Simulation summary

* thermal ALD of ZrSi2 on Si-terminated ZrSi2(021) (axes c < a < b) from ZrF4, then SiCl4, then H2, doses: 10 Pa for 2 s then 100 Pa for 10 s then 100 Pa for 10 s, with 5 s purges: a mean-field microkinetic model on rev-vdW-DF2 (worse than guessing on published processes) (remark: this model missed its lab check; some by-products' volatility is assumed; no growth of ZrSi2; that may be false, as this functional puts deposition too far uphill; growth may be false, as a reactant would probably just condense) net Si gain per ALD cycle at a substrate temperature of 100 °C 0.0071 atoms/nm², net Zr gain per ALD cycle at a substrate temperature of 100 °C 0.00 atoms/nm², net Si gain per ALD cycle at a substrate temperature of 200 °C 0.0086 atoms/nm², net Zr gain per ALD cycle at a substrate temperature of 200 °C 0.00 atoms/nm²
* thermal ALD process for Ti₅Si₃ with TiI₄ as the first precursor and SiH₂Cl₂ as the second reactant on Si- and Ti-co-terminated Ti₅Si₃(0001), doses: 10 Pa for 2 s then 100 Pa for 10 s, with 5 s purges: a mean-field microkinetic model on RPBE//rev-vdW-DF2 (worse than guessing on published processes) (remark: this model missed its lab check; some by-products' volatility is assumed; no growth of Ti5Si3, with solid TiCl3 favoured; that may be false, as this functional puts deposition too far uphill) net Si gain per ALD cycle at a substrate temperature of 100 °C 0.00 atoms/nm², net Ti gain per ALD cycle at a substrate temperature of 100 °C 0.00 atoms/nm², net Si gain per ALD cycle at a substrate temperature of 200 °C 0.00 atoms/nm², net Ti gain per ALD cycle at a substrate temperature of 200 °C 0.00 atoms/nm²
* thermal ALD of TiSi2 on Si-terminated C49-TiSi2(021) (axes a < c < b) from Ti(C6H6)2, then Si2Cl6, then H2, doses: 10 Pa for 2 s then 100 Pa for 10 s then 100 Pa for 10 s, with 5 s purges: a mean-field microkinetic model on rev-vdW-DF2 (worse than guessing on published processes) (remark: this model missed its lab check; growth from the precursor alone may be false; the model has no sink for the precursor's carbon, so any that stays limits growth; no growth of TiSi2, with solid C favoured; that may be false, as this functional puts deposition too far uphill; the lack of growth may be false, as a ligand can't leave in the model) net Si gain per ALD cycle at a substrate temperature of 100 °C 0.00 atoms/nm², net Ti gain per ALD cycle at a substrate temperature of 100 °C 0.00 atoms/nm², net Si gain per ALD cycle at a substrate temperature of 200 °C 0.00 atoms/nm², net Ti gain per ALD cycle at a substrate temperature of 200 °C 0.00 atoms/nm², net Si gain per ALD cycle at a substrate temperature of 300 °C 0.00 atoms/nm², net Ti gain per ALD cycle at a substrate temperature of 300 °C 0.00 atoms/nm²